Calculated properties

the O-atom transfer Pt(PF3)3(g) + N2O(g) → PtO(PF3)3(g) + N2(g) was studied in ωB97X-D3(BJ), where its atomic charge of Pt in the first reactant from Hirshfeld population analysis equals -0.03 e, its R_N–O (reacting bond in reactant 2) equals 1.18 Å, its Mayer bond order in reactant 2 of the N–O bond involved in the reaction equals 1.74 and its q(N) (Hirshfeld, reacting atom of reactant 2) equals 0.22 e.